Computed values

We ran SevenNet-l3i5 (machine-learned potential) on Ti₂NbIr (P4₂/mmc) (remark: without LO-TO splitting) and found that its highest Γ-point phonon frequency is 317 1/cm.